First-principles data

r2SCAN gives NaMnO(PO4) (space group C2/c, monoclinic) an atomic volume of 10.3 Å3/atom.

r²SCAN+rVV10 gives Ca3Sb2 (space group I-4) (no spin) a volumetric mass density of 3.84 g/cm3 and a cohesive energy of 3.57 eV/atom.

r²SCAN+rVV10 predicts that the potassium manganese bromide K2MnBr6 (space group Fm-3m, cubic) has a calculated minimum vertical gap between the valence and conduction bands of 0.58 eV.

PBE+U gives the manganese vanadium oxide MnV2O5 (space group Cc, monoclinic) an atomic volume of 10.9 Å3/atom.

r2SCAN predicts that Na2CaO2 (space group C2/c) has an enthalpy of formation of -1.98 eV/atom.

r2SCAN gives Cs2AgGaF6 (space group Fm-3m) an enthalpy of formation of -2.70 eV/atom.

r2SCAN gives Na4CaO3 (space group P-1) a calculated energy band gap of 2.73 eV.

r2SCAN gives La2Co9Ni8 intermetallic (space group R-3m, rhombohedral) an atomic volume of 12.9 Å3/atom.

r²SCAN+U predicts that the barium manganese iron oxide BaMnFe3O7 (space group P21, monoclinic) has a max. atomic moment of 3.92 μ_B, a saturation magnetic polarisation J_s of 0.00 T and an energy of the lowest non-ferromagnetic order relative to the ferromagnetic state of -240 meV per magnetic atom.

r2SCAN gives the scandium beryllium germanide Sc6Be16Ge7 (space group P-6, hexagonal) a net magnetic moment μ of 0.00 μ_B/atom.

r²SCAN+rVV10 predicts that the rubidium silver iodide Rb2AgI (space group R-3m, rhombohedral) has an atomic volume of 47.2 Å3/atom.

Measurements on CuReO4 (phase not stated) find a density of 5.7 g/cm³. r2SCAN gives the copper rhenium oxide CuReO4 (space group R3, rhombohedral) a volumetric mass density of 4.11 g/cm3 and a cohesive energy of 5.16 eV/atom.

r2SCAN predicts that the cesium scandium telluride CsScTe2 (space group I-42d, tetragonal) has a calculated energy band gap of 2.34 eV.

HSE06 predicts that CaVHO2 (space group I4/mcm) has an atomic volume of 10.6 Å3/atom.

r²SCAN+rVV10 gives the lithium platinum sulfide Li2PtS3 (space group C2/m, monoclinic) a calculated minimum vertical gap between the valence and conduction bands of 1.63 eV.

As measured, Y2WO6 (P2/c) has a formation enthalpy of -2929 kJ/mol. r2SCAN predicts that the yttrium tungsten oxide Y2WO6 (space group Cm, monoclinic) has an enthalpy of formation of -3.15 eV/atom.

HSE06 predicts that the lutetium scandium oxide LuScO3 (space group Cmcm, orthorhombic) has a calculated minimum vertical gap between the valence and conduction bands of 4.32 eV and a volumetric mass density of 7.71 g/cm3.

rev-vdW-DF2 predicts that the lithium tin chloride LiSnCl3 (space group R3c, rhombohedral) has a volumetric mass density of 3.17 g/cm3.

HSE06 gives Be3H4F2 (space group C2, monoclinic) an atomic volume of 9.2 Å3/atom.

r2SCAN predicts that RbMn4AsSe3 (space group Amm2) has an enthalpy of formation of -0.92 eV/atom.

r2SCAN predicts that Li5S3 (space group I4/mmm) has a net magnetic moment μ of 0.00 μ_B/atom.

HSE06 gives ordered NpBr0.5Cl3.5 (space group P1, triclinic) a calculated energy band gap of 2.39 eV.

r2SCAN predicts that the cobalt zinc germanide CoZnGe (space group F-43m, cubic) has an atomic volume of 14.3 Å3/atom.

r²SCAN+rVV10 gives the cesium silver indium arsenide Cs2AgInAs2 (space group Pmma, orthorhombic) a calculated energy band gap of 0.00 eV.